The (21-31) facet of Fe3MnZr2 in R-3m was studied in r²SCAN, where its work function equals 3.56 eV. The (102) facet of AgGaPd2 in P4/mmm was studied in r²SCAN, where its work function equals 4.74 eV. Within r²SCAN, the (112) surface of PdCd3 in I4/mmm is found to have a work function of 4.39 eV. Within r²SCAN+rVV10, the (10-12) facet of GaNV2 in P6_3/mmc is found to have a work function of 3.89 eV. Within r²SCAN, the (10-10) facet of N2TlY3 in P6_3/mmc is found to have a work function of 2.89 eV. Within r²SCAN, the (310) facet of AlHf2 in I4/mcm is found to have a work function of 3.95 eV. Within r²SCAN, the (112) surface of YAgSnSb in P4/nmm is found to have a work function of 4.24 eV. The (40-1) facet of Au2NaSb2 in C2/m was studied in r²SCAN+rVV10, where its work function equals 4.22 eV.